{"formula": "SrHBr2", "sg": "Pm", "xc": "DFT-r2SCAN", "reciprocal of the direction-averaged inverse hole effective mass [m0]": 4.011, "modulus of rigidity (Hill average) [GPa]": 11.48, "VRH Young's modulus [GPa]": 29.32, "Poisson's ratio (Hill)": 0.277, "polycrystalline longitudinal sound velocity [km s⁻¹]": 3.102, "polycrystalline transverse sound velocity [km s⁻¹]": 1.722}
{"formula": "epsilon-indium(II) selenide", "case": "2D form, 1L nanosheet", "xc": "GLLB-SC", "reciprocal of the direction-averaged inverse hole effective mass [m0]": 4.305}
{"formula": "Y2MnAsO8", "sg": "I-4m2", "xc": "DFT-r2SCAN", "reciprocal of the direction-averaged inverse hole effective mass [m0]": 3.801, "largest single-site spin moment (m_max) [Bohr magnetons]": 1.534}
{"formula": "MgTl2SiSe4", "sg": "I-42m", "xc": "HSEsol", "reciprocal of the direction-averaged inverse hole effective mass [m0]": 0.552}
{"formula": "MgVI4", "sg": "P2/m", "case": "2D form, 1L nanosheet", "xc": "HISS", "reciprocal of the direction-averaged inverse hole effective mass [m0]": 0.963, "largest single-site spin moment (m_max) [Bohr magnetons]": 2.838}
{"formula": "ordered SiSe0.5S0.5", "sg": "P1", "xc": "mTASK", "reciprocal of the direction-averaged inverse hole effective mass [m0]": 0.540}
{"formula": "Ba2Ca7Se3Te6", "sg": "Cm", "xc": "DFT-r2SCAN", "reciprocal of the direction-averaged inverse hole effective mass [m0]": 0.417, "alloy formation enthalpy from the P-3m1 parent compounds Ca3SeTe2 and Ba3SeTe2 [meV/atom]": 38.01}
{"formula": "HgGaTeI", "sg": "P3m1", "xc": "r2SCAN+rVV10", "reciprocal of the direction-averaged inverse hole effective mass [m0]": 0.344}
{"formula": "ordered Mg0.5Hg0.5S", "sg": "Cm", "xc": "mTASK", "reciprocal of the direction-averaged inverse hole effective mass [m0]": 0.872}
{"formula": "Al4PAsSb2", "sg": "Amm2", "xc": "r2SCAN+rVV10", "reciprocal of the direction-averaged inverse hole effective mass [m0]": 0.239}
{"formula": "Cd2Zn3Hg3S2Te6", "sg": "C2", "xc": "PBEsol+D3", "reciprocal of the direction-averaged inverse hole effective mass [m0]": 0.092}
{"formula": "ScSbSe2Te", "sg": "Cm", "xc": "r2SCAN+D3(BJ)", "reciprocal of the direction-averaged inverse hole effective mass [m0]": 0.392}
{"formula": "Pb8SeS5Te2", "sg": "Fmm2", "xc": "vdW-DF-cx", "reciprocal of the direction-averaged inverse hole effective mass [m0]": 0.171}
{"formula": "CsPbAs", "sg": "R3m", "xc": "SG4", "reciprocal of the direction-averaged inverse hole effective mass [m0]": 0.377}
{"formula": "Al4Te4BrClI2", "sg": "P1", "xc": "rev-vdW-DF2", "reciprocal of the direction-averaged inverse hole effective mass [m0]": 0.599, "alloy formation enthalpy from the Cm parent compounds Al2Te2ClI and Al2Te2BrI [meV/atom]": 0.379}
{"formula": "InSbO4", "sg": "Cmmm", "xc": "DFT-PBEsol", "reciprocal of the direction-averaged inverse hole effective mass [m0]": 1.450}